compound & symmetry & theory & lattice constant a [Å] & lattice constant c [Å] & density [g/cm³] & mean distance to the nearest neighbour [Å] & mean distance from Cu to its 4 nearest neighbours [Å] \\
\hline
TiCu4S4 & I-42m & PBE & 5.466 & 10.68 & 4.478 & 2.326 & 2.350 \\